{"formula": "silver cadmium indium sulfide (AgCd2InS4)", "sg": "I-42m", "xc": "DFT (r2SCAN)", "temperature coefficient of the conduction band edge at 300 K (fixed lattice) [meV/K]": -0.15, "zero-point renormalization of the conduction band minimum at fixed lattice parameters [meV]": -32, "phonon-induced CBM shift at T = 300 K in a fixed cell [meV]": -63}
{"formula": "kesterite-type Cu2ZnGeTe4", "case": "conduction electrons", "xc": "r2SCAN + spin-orbit coupling", "remark": "The undoped crystal's own electrons and holes change the coefficient by 10 μV/K or more up to 10¹⁹ per cm³ at 300 K, up to 10²⁰ at 600 K and up to 10²⁰ at 900 K, and the second set's often at heavier doping and lower temperature too. Those values hang on the overlap, and on giving electrons and holes the same relaxation time. r2SCAN can close a real gap. HSE06 gives these bands a gap of 0.37 eV", "Seebeck coefficient α for a doping density of 1e+18/cm³ at 900 K [μV K⁻¹]": -6, "Seebeck coefficient α for a doping density of 1e+19/cm³ at 900 K [μV K⁻¹]": -14, "Seebeck coefficient α for a doping density of 1e+20/cm³ at 900 K [μV K⁻¹]": -75, "Seebeck coefficient α for a doping density of 1e+21/cm³ at 900 K [μV K⁻¹]": -82}
{"formula": "ZnSc2GeO6", "sg": "R3", "case": "for T = 600 K", "xc": "DFT (r2SCAN)", "cubic anharmonic force as a percentage of the harmonic force at classical thermal displacements": 21, "percentage of the inverse lifetime of heat-carrying phonons due to four-phonon collisions": 20, "percentage of κ_lat carried by phonon coherences": 25}
{"formula": "copper germanium selenide", "sg": "Cc", "case": "conduction electrons", "xc": "r2SCAN + spin-orbit coupling", "remark": "The undoped crystal's own electrons and holes change the coefficient by 10 μV/K or more up to 10¹⁸ per cm³ at 300 K, up to 10²⁰ at 600 K and up to 10²⁰ at 900 K, and the second set's often at heavier doping and lower temperature too. Those values hang on the gap, and on giving electrons and holes the same relaxation time. r2SCAN usually makes a gap too narrow. HSE06 gives these bands a gap of 0.42 eV", "Seebeck coefficient α for a doping density of 1e+18/cm³ at 300 K [μV K⁻¹]": -84, "Seebeck coefficient α for a doping density of 1e+19/cm³ at 300 K [μV K⁻¹]": -139, "Seebeck coefficient α for a doping density of 1e+20/cm³ at 300 K [μV K⁻¹]": -86, "Seebeck coefficient α for a doping density of 1e+21/cm³ at 300 K [μV K⁻¹]": -35}
{"formula": "Hg3SeS2", "sg": "Cmc21", "case": "electrons", "xc": "HSE06 + spin-orbit coupling", "maximum S²σ/τ at 600 K for abs(S) ≥ 100 μV/K [×10¹⁰ W/(m K² s)]": 1.9, "maximum S²σ/τ at 900 K for abs(S) ≥ 100 μV/K [×10¹⁰ W/(m K² s)]": 3.8}
{"formula": "NbSeI", "sg": "R3m", "xc": "r2SCAN+rVV10", "remark": "without LO-TO splitting", "top zone-centre optical mode [cm⁻¹]": 311}
{"formula": "zinc beryllium selenide (ZnBe3Se4)", "sg": "P-43m", "case": "conduction electrons", "xc": "HSE06 + spin-orbit coupling", "maximum power factor divided by relaxation time at 300 K [×10¹⁰ W/(m K² s)]": 9.5, "maximum power factor divided by relaxation time at 600 K [×10¹⁰ W/(m K² s)]": 26, "maximum power factor divided by relaxation time at 900 K [×10¹⁰ W/(m K² s)]": 46}
{"formula": "Rb2H7P3O9", "sg": "P-1", "case": "hole-type charge carriers", "xc": "r2SCAN + spin-orbit coupling", "remark": "The holes are so heavy that they may hop rather than move in bands, which the calculation assumes", "Seebeck coefficient α for a doping density of 1e+18/cm³ at 900 K [μV K⁻¹]": 829, "Seebeck coefficient α for a doping density of 1e+19/cm³ at 900 K [μV K⁻¹]": 631, "Seebeck coefficient α for a doping density of 1e+20/cm³ at 900 K [μV K⁻¹]": 432, "Seebeck coefficient α for a doping density of 1e+21/cm³ at 900 K [μV K⁻¹]": 232}